According to LAK ΔSCF on r2SCAN geometries, a Zn atom (with a share of the trapped electrons; neighbours O at 1.89, 1.98 and 2.06 Å; nearest metal Zn at 2.46 Å; 2.44 Å from the defect) at interstitial H (charge -1; as a hydroxyl; nearest metals Zn at 2.4 Å, Zn at 2.5 Å, Zn at 2.5 Å, Zn at 2.5 Å and Zn at 2.6 Å) in amorphous oxide of In and Zn in the atomic ratio 1:5 (remark: not checked against measurements; a learned potential made the glass; it may ionize in a larger cell; metals trap two of the electrons, and in HSE06 such forms are almost never as stable as charge +1; without the cell's charged background, about 0.2 eV higher per unit of positive charge) has a core-level Zn 2p binding-energy shift (relative to its element's mean in the defect-free film) of -0.20 eV.
According to r2SCAN ΔSCF, a Zn atom (neighbours O at 1.89, 1.94, 1.97 and 2.03 Å; nearest metal Zn at 2.88 Å) in amorphous In-Ga-Zn oxide (In:Ga:Zn = 4:1:1) (defect-free, quenched sample 2) (remark: not checked against measurements; a learned potential made the glass) has a core-level Zn 2p binding-energy shift (relative to its element's mean in the defect-free film) of -0.34 eV.
According to HSE06 ΔSCF on r2SCAN geometries, a Zn atom (neighbours O at 1.92, 1.99, 2.01 and 2.25 Å; nearest metal Zn at 3.04 Å; 3.04 Å from the defect) at an O vacancy (charge +2; the missing O was bonded to 1 In, 1 Ga and 2 Zn; nearest metals Zn at 1.8 Å, Zn at 1.8 Å, Ga at 2.7 Å, In at 3.0 Å and Zn at 3.0 Å) in amorphous InGaZnO4 (cooled at 3 K/ps) (remark: not checked against measurements; a learned potential made the glass; includes a lasting rearrangement of the glass; without the cell's charged background, about 0.2 eV higher per unit of positive charge) has a core-level Zn 2p binding-energy shift (relative to its element's mean in the defect-free film) of 0.76 eV.
At the r2SCAN ΔSCF level, a Zn atom (with a share of the trapped electrons; neighbours O at 2.02, 2.03 and 2.47 Å; nearest metal Zn at 2.41 Å; 2.78 Å from the defect) at interstitial H (charge -1; as a hydroxyl; nearest metals Ga at 2.5 Å, Ga at 2.5 Å, Zn at 2.5 Å, Zn at 2.6 Å and Zn at 2.8 Å) in amorphous Ga-Zn oxide (Ga:Zn = 1:1) (remark: not checked against measurements; a learned potential made the glass; metals trap two of the electrons, and in HSE06 such forms are almost never as stable as charge +1; without the cell's charged background, about 0.2 eV higher per unit of positive charge) shows a core-level Zn 2p binding-energy shift (relative to its element's mean in the defect-free film) of -0.14 eV.
At the HSE06 ΔSCF on r2SCAN geometries level, a Zn atom (neighbours O at 1.95, 2.02, 2.03, 2.10 and 2.33 Å; nearest metal Ga at 2.80 Å) in amorphous phase of In-Ga-Zn-O with 1:4:1 cation stoichiometry (defect-free, melt-quenched sample 2) (remark: not checked against measurements; a learned potential made the glass) shows a core-level Zn 2p binding-energy shift (relative to its element's mean in the defect-free film) of 0.08 eV.
At the LAK ΔSCF on r2SCAN geometries level, a Zn atom (neighbours O at 1.89, 1.91, 1.96 and 2.13 Å; nearest metal Zn at 2.74 Å; 2.26 Å from the defect) at interstitial H (charge +1; as a hydroxyl; nearest metals Zn at 2.2 Å, Zn at 2.3 Å, Zn at 2.4 Å, In at 2.8 Å and In at 2.9 Å) in amorphous phase of In-Ga-Zn-O with 5:1:6 cation stoichiometry (remark: not checked against measurements; a learned potential made the glass; without the cell's charged background, about 0.2 eV higher per unit of positive charge) shows a core-level Zn 2p binding-energy shift (relative to its element's mean in the defect-free film) of 0.15 eV.
At the HSE06 ΔSCF on r2SCAN geometries level, a Zn atom (neighbours O at 1.92, 1.95 and 2.06 Å; H at 1.73 Å; nearest metal Zn at 2.83 Å; 1.73 Å from the defect) at an O vacancy holding one H (charge +1; as H on metal; the missing O was bonded to 3 In and 1 Zn; nearest metals Zn at 2.0 Å, In at 2.2 Å, In at 2.2 Å, In at 2.7 Å and Zn at 3.3 Å) in amorphous oxide of In and Zn in the atomic ratio 1:1 (remark: not checked against measurements; a learned potential made the glass; without the cell's charged background, about 0.2 eV higher per unit of positive charge) shows a core-level Zn 2p binding-energy shift (relative to its element's mean in the defect-free film) of 0.32 eV.
At the HSE06 ΔSCF on r2SCAN geometries level, a Zn atom (neighbours O at 1.90, 1.96, 1.99 and 2.13 Å; nearest metal Ga at 2.72 Å; 2.5 Å from the defect) at interstitial H (charge +1; as a hydroxyl; nearest metals In at 2.5 Å, Zn at 2.5 Å, In at 2.7 Å, In at 2.7 Å and Zn at 2.7 Å) in amorphous phase of In-Ga-Zn-O with 1:1:2 cation stoichiometry (remark: not checked against measurements; a learned potential made the glass; without the cell's charged background, about 0.2 eV higher per unit of positive charge) shows a core-level Zn 2p binding-energy shift (relative to its element's mean in the defect-free film) of 0.48 eV.
At the HSE06 ΔSCF level, a Zn atom (bonded to 5 O at 1.96 to 2.21 Å; 5.1 Å into the amorphous InGaZnO4 from the interface) in a stack of bilayer model 2 of a-SiO2 on top of a-InGaZnO4 (remark: atoms' shifts narrowly missed their lab check; one small model of the interface) shows a core-level Zn 2p binding-energy shift (relative to the mean line inside the amorphous InGaZnO4) of -0.19 eV.
At the HSE06 ΔSCF on r2SCAN geometries level, a Zn atom (neighbours O at 1.97, 1.99 and 2.03 Å; H at 1.59 Å; nearest metal Zn at 2.75 Å; 1.59 Å from the defect) at an O vacancy holding one H (charge -1; as H on metal; the missing O was bonded to 1 In and 3 Zn; nearest metals Zn at 1.5 Å, Zn at 1.7 Å, Zn at 1.8 Å, Zn at 2.6 Å and Zn at 2.9 Å) in amorphous In-Zn oxide (In:Zn = 1:3) (remark: not checked against measurements; a learned potential made the glass; metals trap two of the electrons, and in HSE06 such forms are almost never as stable as charge +1; without the cell's charged background, about 0.2 eV higher per unit of positive charge) shows a core-level Zn 2p binding-energy shift (relative to its element's mean in the defect-free film) of -0.16 eV.
According to PBEsol ΔSCF on HSE06 geometries, a Zn atom (bonded to 4 O at 1.89 to 2.01 Å; 6.5 Å into the amorphous In3GaZn2O8 from the interface) in a stack of amorphous Al2O3/amorphous In3GaZn2O8 heterostructure (remark: atoms' shifts narrowly missed their lab check; one small model of the interface) has a core-level Zn 2p binding-energy shift (relative to the mean line inside the amorphous In3GaZn2O8) of -0.23 eV, an initial-state part of the Zn 2p shift (relative to the mean line inside the amorphous In3GaZn2O8) of -0.28 eV and a final-state (screening) part of the Zn 2p shift (relative to the mean line inside the amorphous In3GaZn2O8) of 0.05 eV.
According to r2SCAN ΔSCF, a Zn atom (with a share of the trapped electrons; neighbours O at 1.92 and 1.99 Å; nearest metal In at 2.63 Å; 1.77 Å from the defect) at an O vacancy holding one H (charge -1; as H on metal; the missing O was bonded to 1 In and 3 Zn; nearest metals Zn at 1.6 Å, Zn at 1.8 Å, In at 2.0 Å, Zn at 2.1 Å and Zn at 3.5 Å) in amorphous phase of In-Ga-Zn-O with 1:1:4 cation stoichiometry (remark: not checked against measurements; a learned potential made the glass; it may ionize in a larger cell; metals trap two of the electrons, and in HSE06 such forms are almost never as stable as charge +1; without the cell's charged background, about 0.2 eV higher per unit of positive charge) has a core-level Zn 2p binding-energy shift (relative to its element's mean in the defect-free film) of 0.26 eV.
According to r2SCAN ΔSCF, a Zn atom (neighbours O at 1.89, 1.93 and 1.97 Å; nearest metal Zn at 2.81 Å; 2.72 Å from the defect) at an O vacancy (charge +2; the missing O was bonded to 1 In and 3 Zn; nearest metals Zn at 2.0 Å, Zn at 2.2 Å, In at 2.4 Å, Zn at 2.7 Å and Zn at 3.3 Å) in amorphous In-Zn oxide (In:Zn = 1:2) (remark: not checked against measurements; a learned potential made the glass; includes a lasting rearrangement of the glass; without the cell's charged background, about 0.2 eV higher per unit of positive charge) has a core-level Zn 2p binding-energy shift (relative to its element's mean in the defect-free film) of 0.74 eV.
According to HSE06 ΔSCF on r2SCAN geometries, a Zn atom (neighbours O at 1.93, 1.99, 2.02 and 2.05 Å; nearest metal Zn at 2.96 Å; 2.33 Å from the defect) at interstitial H (charge +1; as a hydroxyl; nearest metals Zn at 2.3 Å, Zn at 2.4 Å, Zn at 2.5 Å, Zn at 2.7 Å and Zn at 2.7 Å) in amorphous oxide of Ga and Zn in the atomic ratio 1:5 (remark: not checked against measurements; a learned potential made the glass; includes a lasting rearrangement of the glass; without the cell's charged background, about 0.2 eV higher per unit of positive charge) has a core-level Zn 2p binding-energy shift (relative to its element's mean in the defect-free film) of 0.31 eV.
At the r2SCAN ΔSCF on HSE06 geometries level, a Zn atom (bonded to 4 O at 1.90 to 2.07 Å; 6.1 Å into the amorphous In3GaZn2O8 from the interface) in a stack of amorphous HfO2 on amorphous In3GaZn2O8 (remark: atoms' shifts narrowly missed their lab check; one small model of the interface) shows a core-level Zn 2p binding-energy shift (relative to the mean line inside the amorphous In3GaZn2O8) of 0.10 eV.
According to r2SCAN ΔSCF, a Zn atom (neighbours O at 1.91, 1.95 and 2.10 Å; H at 1.61 Å; nearest metal Ga at 2.99 Å; 1.61 Å from the defect) at interstitial H (charge -1; as H on metal; nearest metals Zn at 1.6 Å, In at 2.1 Å, Ga at 2.4 Å, Ga at 3.1 Å and Ga at 3.2 Å) in amorphous In-Ga-Zn oxide (In:Ga:Zn = 1:3:2) (remark: not checked against measurements; a learned potential made the glass; usually not the lowest form at this charge; includes a lasting rearrangement of the glass; without the cell's charged background, about 0.2 eV higher per unit of positive charge) has a core-level Zn 2p binding-energy shift (relative to its element's mean in the defect-free film) of 0.13 eV.
At the LAK ΔSCF on r2SCAN geometries level, a Zn atom (with a share of the trapped electrons; neighbours O at 1.98, 2.02 and 2.09 Å; nearest metal In at 2.64 Å; 2.36 Å from the defect) at interstitial H (charge -1; as a hydroxyl; nearest metals Zn at 2.4 Å, Zn at 2.5 Å, In at 2.5 Å, In at 2.9 Å and In at 3.3 Å) in amorphous phase of In-Ga-Zn-O with 5:1:3 cation stoichiometry (remark: not checked against measurements; a learned potential made the glass; it may ionize in a larger cell; metals trap two of the electrons, and in HSE06 such forms are almost never as stable as charge +1; includes a lasting rearrangement of the glass; without the cell's charged background, about 0.2 eV higher per unit of positive charge) shows a core-level Zn 2p binding-energy shift (relative to its element's mean in the defect-free film) of -0.11 eV.
At the HSE06 ΔSCF on r2SCAN geometries level, a Zn atom (neighbours O at 1.91, 1.94, 1.99 and 2.12 Å; nearest metal Zn at 3.03 Å) in amorphous oxide of In and Zn in the atomic ratio 2:1 (defect-free, melt-quenched sample 1) (remark: not checked against measurements; a learned potential made the glass) shows a core-level Zn 2p binding-energy shift (relative to its element's mean in the defect-free film) of -0.08 eV.
According to HSE06 ΔSCF on r2SCAN geometries, the complex formed by an O vacancy and a Zn-on-Sn substitution (V_O–Zn_Sn) in rutile tin(IV) oxide (charge 0, atom: Zn with 5 O at 1.96 to 2.10 Å, part of the defect) (remark: such values missed their lab check, which had only other elements) has a core-level Zn 2p binding-energy shift (relative to Zn on Sn's site at charge -2) of 1.21 eV.
At the HSE06 ΔSCF on r2SCAN geometries level, a Zn atom (neighbours O at 1.85, 1.90 and 2.04 Å; nearest metal Ga at 3.15 Å; 1.81 Å from the defect) at an O vacancy (charge +2; the missing O was bonded to 2 In, 1 Ga and 1 Zn; nearest metals Zn at 1.8 Å, Ga at 2.5 Å, In at 2.6 Å, In at 2.7 Å and Zn at 3.5 Å) in amorphous In-Ga-Zn oxide (In:Ga:Zn = 4:2:3) (remark: not checked against measurements; a learned potential made the glass; the structure isn't a minimum in HSE06; without the cell's charged background, about 0.2 eV higher per unit of positive charge) shows a core-level Zn 2p binding-energy shift (relative to its element's mean in the defect-free film) of 0.69 eV.
At the r2SCAN ΔSCF level, As on O's site in wurtzite ZnO (P63mc) (charge -1, atom: Zn with 3 O at 1.99 Å and 1 As at 2.28 Å, 2.3 Å from the defect) (remark: such values missed their lab check, which had only other elements) shows a core-level Zn 2p binding-energy shift (relative to the perfect crystal) of -0.61 eV, an initial-state part of the Zn 2p shift (relative to the perfect crystal) of -0.03 eV and a final-state (screening) part of the Zn 2p shift (relative to the perfect crystal) of -0.58 eV.
According to HSE06 ΔSCF on r2SCAN geometries, a Zn atom (with a share of the trapped electrons; neighbours O at 1.92, 1.97 and 2.08 Å; nearest metal Zn at 2.41 Å; 2.92 Å from the defect) at an O vacancy holding one H (charge -1; as H on metal; the missing O was bonded to 2 In and 2 Zn; nearest metals In at 2.2 Å, In at 2.2 Å, Zn at 2.5 Å, Zn at 2.9 Å and Zn at 3.0 Å) in amorphous phase of In-Ga-Zn-O with 2:1:2 cation stoichiometry (remark: not checked against measurements; a learned potential made the glass; it may ionize in a larger cell; metals trap two of the electrons, and in HSE06 such forms are almost never as stable as charge +1; includes a lasting rearrangement of the glass; without the cell's charged background, about 0.2 eV higher per unit of positive charge) has a core-level Zn 2p binding-energy shift (relative to its element's mean in the defect-free film) of -0.48 eV.
According to r2SCAN ΔSCF, a Zn atom (neighbours O at 2.05, 2.11, 2.12, 2.17 and 2.23 Å; H at 1.82 Å; nearest metal In at 2.89 Å; 1.82 Å from the defect) at interstitial H (charge -1; as H on metal; nearest metals Zn at 1.8 Å, In at 2.0 Å, In at 2.1 Å, Zn at 3.2 Å and In at 3.3 Å) in amorphous phase of In-Ga-Zn-O with 10:1:1 cation stoichiometry (remark: not checked against measurements; a learned potential made the glass; usually not the lowest form at this charge; without the cell's charged background, about 0.2 eV higher per unit of positive charge) has a core-level Zn 2p binding-energy shift (relative to its element's mean in the defect-free film) of 0.02 eV.
According to r2SCAN ΔSCF, a Zn atom (with a share of the trapped electrons; neighbours O at 2.05, 2.14 and 2.14 Å; nearest metal Ga at 2.46 Å; 2.31 Å from the defect) at interstitial H (charge -1; as a hydroxyl; nearest metals Ga at 2.3 Å, Zn at 2.3 Å, Zn at 2.4 Å, Zn at 2.6 Å and Zn at 2.7 Å) in amorphous oxide of Ga and Zn in the atomic ratio 1:2 (remark: not checked against measurements; a learned potential made the glass; metals trap two of the electrons, and in HSE06 such forms are almost never as stable as charge +1; includes a lasting rearrangement of the glass; without the cell's charged background, about 0.2 eV higher per unit of positive charge) has a core-level Zn 2p binding-energy shift (relative to its element's mean in the defect-free film) of -0.16 eV.
According to r2SCAN ΔSCF, a Zn atom (with a share of the trapped electrons; neighbours O at 1.92, 2.17 and 2.19 Å; nearest metal Ga at 2.45 Å; 1.56 Å from the defect) at an O vacancy (charge 0; the missing O was bonded to 1 Ga and 2 Zn; nearest metals Zn at 1.6 Å, Ga at 1.6 Å, Zn at 2.2 Å, Zn at 2.6 Å and Ga at 3.3 Å) in amorphous phase of In-Ga-Zn-O with 1:3:6 cation stoichiometry (remark: not checked against measurements; a learned potential made the glass) has a core-level Zn 2p binding-energy shift (relative to its element's mean in the defect-free film) of 0.30 eV.
According to r2SCAN ΔSCF on HSE06 geometries, a Zn atom (bonded to 5 O at 1.96 to 2.17 Å; 4.5 Å into the amorphous InGaZnO4 from the interface) in a stack of amorphous HfO2 on amorphous InGaZnO4 (remark: atoms' shifts narrowly missed their lab check; one small model of the interface) has a core-level Zn 2p binding-energy shift (relative to the mean line inside the amorphous InGaZnO4) of -0.48 eV.
According to r2SCAN ΔSCF on HSE06 geometries, a Zn atom (bonded to 4 O at 1.89 to 2.07 Å and 1 Zn at 2.70 Å; 3.2 Å from the defect's centre; 4.4 Å into the amorphous InGaZn4O7 from the interface) at C on O's site with added H (charge +3; 1.8 Å into the amorphous InGaZn4O7 from the interface) in a stack of amorphous Al2O3/amorphous InGaZn4O7 heterostructure (remark: atoms' shifts narrowly missed their lab check; one small model of the interface; includes a wider rearrangement of the stack; a lower structure may be missing) has a core-level Zn 2p binding-energy shift (relative to the mean line inside the amorphous InGaZn4O7 without the defect) of 0.89 eV.
According to LAK ΔSCF on r2SCAN geometries, a Zn atom (neighbours O at 1.90, 1.90 and 1.94 Å; nearest metal Zn at 2.97 Å; 2.58 Å from the defect) at an O vacancy (charge +2; the missing O was bonded to 2 Ga and 1 Zn; nearest metals Zn at 2.6 Å, Ga at 2.9 Å, Ga at 3.0 Å, Ga at 3.1 Å and Ga at 3.2 Å) in amorphous Ga-Zn oxide (Ga:Zn = 2:1) (remark: not checked against measurements; a learned potential made the glass; without the cell's charged background, about 0.2 eV higher per unit of positive charge) has a core-level Zn 2p binding-energy shift (relative to its element's mean in the defect-free film) of 0.48 eV.
At the r2SCAN ΔSCF level, a Zn atom (neighbours O at 1.99, 2.06, 2.09 and 2.44 Å; H at 1.71 Å; nearest metal Zn at 2.85 Å; 1.71 Å from the defect) at interstitial H (charge -1; as H on metal; nearest metals Zn at 1.7 Å, In at 1.9 Å, In at 2.8 Å, Zn at 3.0 Å and Zn at 3.2 Å) in amorphous phase of In-Ga-Zn-O with 3:1:2 cation stoichiometry (remark: not checked against measurements; a learned potential made the glass; usually not the lowest form at this charge; includes a lasting rearrangement of the glass; without the cell's charged background, about 0.2 eV higher per unit of positive charge) shows a core-level Zn 2p binding-energy shift (relative to its element's mean in the defect-free film) of 0.53 eV.
At the r2SCAN ΔSCF level, a Zn atom (neighbours O at 2.00, 2.01 and 2.08 Å; H at 1.58 Å; nearest metal Zn at 3.08 Å; 1.58 Å from the defect) at interstitial H (charge -1; as H on metal; nearest metals Zn at 1.6 Å, Zn at 1.9 Å, Zn at 2.8 Å, Zn at 3.0 Å and In at 3.1 Å) in amorphous phase of In-Ga-Zn-O with 2:1:3 cation stoichiometry (remark: not checked against measurements; a learned potential made the glass; the structure isn't a minimum in HSE06; usually not the lowest form at this charge; without the cell's charged background, about 0.2 eV higher per unit of positive charge) shows a core-level Zn 2p binding-energy shift (relative to its element's mean in the defect-free film) of 0.64 eV.
According to LAK ΔSCF on r2SCAN geometries, a Zn atom (neighbours O at 1.91, 1.94, 1.97 and 1.99 Å; nearest metal Ga at 2.85 Å) in amorphous phase of In-Ga-Zn-O with 1:2:1 cation stoichiometry (defect-free, melt-quenched sample 4) (remark: not checked against measurements; a learned potential made the glass) has a core-level Zn 2p binding-energy shift (relative to its element's mean in the defect-free film) of -0.26 eV.
At the HSE06 ΔSCF on r2SCAN geometries level, a random atom in amorphous phase of In-Ga-Zn-O with 2:3:1 cation stoichiometry (non-defective) (remark: not checked against measurements; a learned potential made the glass) shows a core-level Zn 2p binding-energy shift (relative to its element's mean in the defect-free film, mean over 4 sites) of 0.17 eV, a core-level Zn 2p binding-energy shift (relative to its element's mean in the defect-free film, lowest of 4 sites) of -0.06 eV, a core-level Zn 2p binding-energy shift (relative to its element's mean in the defect-free film, highest of 4 sites) of 0.42 eV and a scatter (1σ) of the core-level Zn 2p binding-energy shift (over 4 sites) of 0.20 eV.